Calculated properties

formula & space group & case & theory & remark & result & expt. \\
\hline
hexagonal CeCo₃Ag₂ & P6/mmm & - & PET-OMat-S (machine-learned potential) & - & elastic constant C44 37.62 GPa & - \\
Pb4Sn2S4TeSe & Amm2 & - & PET-OMAD-S (machine-learned potential) & - & V/N 27.5 Å³/atom & - \\
trigonal VSn₂S₃Se₃ & P3m1 & - & HSE & - & magnetization M 0.11 Bohr magnetons per atom & - \\
monoclinic GeCSe₄ & Cc & - & GGA-PBE & - & V/N 27.4 Å³/atom & - \\
orthorhombic Pb₂TiRuO₆ & Pmm2 & ε_biax = +1.6% in the (001) plane & AM05 & - & computed band gap 0.00 eV & - \\
monoclinic Ga₂AlPAs₂ & Pm & ε_biax = -2% in the (001) plane & GGA-PBE & - & hole eff. mass (directional harmonic avg.) 0.184 m_0 & - \\
hexagonal HfNb₃N₄ & P-6m2 & - & MACE-MPA-0 (machine-learned potential) & - & frequency of the lowest Γ-point optical mode (negative values denote imaginary frequencies) 109.3 cm⁻¹ & - \\
monoclinic MgZnSe₂ & Cm & - & MACE-MPA-0 (machine-learned potential) & without LO-TO splitting & ω_max(Γ) 273 cm⁻¹ & - \\
monoclinic Al₂PAs & Cc & - & SCAN & - & computed band gap 1.76 eV & - \\
monoclinic MnCoTe₂S₂ & Pm & +3.6% biaxial strain in (001), no Poisson relaxation & PET-OMat-S (machine-learned potential) & - & energy relative to the unstrained structure 27.94 meV per atom; average in-plane normal stress (+ tensile, − compressive) 5.217 GPa & - \\
monoclinic Pd₂HgCoO₄ & C2/m & - & DFT-LDA & - & V/N 12.3 Å³/atom & - \\
Zn2SeTe & P3m1 & at 8 GPa & GW (G0W0@LDA) & - & computed lowest direct band-gap energy E_dir 1.480 eV & ZnSe0.5Te0.5 (alloy, F-43m) at ambient pressure: band gap = 2.3 eV \\
triclinic SnSi₂GeO₈ & P1 & - & r²SCAN & - & effective mass of electrons 0.61 m_0 & - \\
1T-HfSe2 & P-3m1 & - & rev-vdW-DF2 & - & V/N 24.9 Å³/atom & - \\
orthorhombic CsVOF₄ & Pnma & - & PBE+U & - & magnetization M 0.00 Bohr magnetons per atom & - \\
trigonal ZnHgS₂ & P3m1 & - & HSE06@PBE & - & computed band gap 1.45 eV & - \\
TiW & Cmmm & - & GGA-PBE & without LO-TO splitting & ω_max(Γ) 231 cm⁻¹ & - \\
B19 AuCd & Pmma & - & PW91 & - & DOS within ~0.2 eV of EF 0.291 states/eV per atom; Fermi velocity averaged over the Fermi surface 12.12 10⁵ m/s & - \\
hexagonal SiO₂ & P6₄22 & - & r²SCAN & - & formation energy from the elements -3.01 eV/atom & SiO2 (α-tridymite): formation enthalpy = -909.06 kJ/mol (298 K) \\
monoclinic YScAlInN₄ & Cm & uniaxial strain ε = +1.2% along [001] & r²SCAN & - & unit-cell edge length a 10.58 angstrom; b 3.160 angstrom; lattice constant c 5.853 angstrom; mass density 5.657 g/cm3; avg. NN distance rNN 2.129 angstrom; min. Al–1NN distance 1.923 angstrom & - \\
Ag3Cu3Sn2 & P-6m2 & -1.2% uniaxial strain along [1-100] & r²SCAN & - & V/N 16.5 Å³/atom & - \\
In4GaN3As2 & R3m & at 10 GPa & GGA-PBE & doubtful: the cell's symmetry or starting geometry may have kept it from a lower structure & DOS within ~0.2 eV of EF 0.202 states/eV per atom & - \\
cubic MgGe₂TeO₆ & Fm-3m & - & GGA-PBE & - & frequency of the lowest Γ-point optical mode (negative values denote imaginary frequencies) -241.6 cm⁻¹ & - \\
tetragonal RhCoAl₂ & P4/mmm & - & MACE-MPA-0 (machine-learned potential) & - & G_VRH 108.0 GPa; VRH Young's modulus 273.8 GPa; elastic constant C11 322.8 GPa; elastic constant C12 131.7 GPa; elastic constant C13 137.5 GPa; elastic constant C33 305.8 GPa & - \\
V2AgO4 & I41/amd & spins ferromagnetic & RPBE & doubtful: it includes the strain energy of another functional's geometry & formation energy from the elements -1.57 eV/atom & - \\
orthorhombic AuGa₃ & Amm2 & under +3% shear between [010] and [100] & MACE-MPA-0 (machine-learned potential) & - & energy relative to the unstrained structure 0.363 meV per atom; τ 0.203 GPa & - \\
tetragonal Bi₂RuAlO₆ & P4/mmm & - & GGA-PBE & - & formation energy from the elements -1.35 eV/atom & - \\
LaBiAl2O6 & I-42m & - & CHGNet 0.3.0 (machine-learned potential) & - & V/N 11.1 Å³/atom & - \\
Ge3C & R3m & - & GGA-PBE & - & formation energy from the elements 0.56 eV/atom & - \\
Cd3MgZn2O6 & P31m & +0.5% uniaxial strain along [11-20] & r2SCAN+D3(BJ)-ATM & - & V/N 13.8 Å³/atom & - \\
rhombohedral TiWVC₂ & R3m & - & SCAN & doubtful: it includes the strain energy of another functional's geometry & formation energy from the elements -0.51 eV/atom & - \\
cubic SnSi₃Ge₄ & P-43m & ε_biax = +2% in the (001) plane & GGA-PBE & - & V/N 24.5 Å³/atom & - \\